| Formula | Space group | System | Functional | Result |
|---|---|---|---|---|
| CsKAs₃ | Fmmm, no. 69 | - | PBE0 | computed band gap 1.46 eV |
| C₆H₁₀S₆ | C2, no. 5 | under an applied pressure of 6 GPa | HSE12 | computed min. direct gap 3.027 eV |